## (0001)-oriented Hf4BN2 surface [R-3m]
r2SCAN results
non-dissociative CO adsorption energy with the r2SCAN functional: -3.64 eV